According to RPBE, CoPt [Pm-3m] (remark: doubtful: the cell is unstable against strain in DFT) has a C11 of 109.1 GPa, a C12 of 226.1 GPa and a C44 of 112.6 GPa.
According to LDA, Al2PAs [P-4m2] has a formation energy per atom of -0.53 eV per atom.
According to TPSS, Hf2TaNbN4 [P3m1] (P3m1 chemical order, 10% hetero-pairs) (remark: doubtful: it includes the strain energy of another functional's geometry) has an energy measured from that of the P3m1 ordering with an unlike-pair fraction of 20% of 9.518 meV per atom.
According to MACE-MPA-0 (machine-learned potential), Al2NP [P-4m2] has an arithmetic mean of the Voigt and Reuss shear moduli of 52.54 GPa, an isotropic Young's modulus in the Voigt–Reuss–Hill (VRH) scheme of 138.5 GPa, a C11 of 180.9 GPa, a C12 of 79.01 GPa, a C13 of 111.4 GPa and a C33 of 178.4 GPa.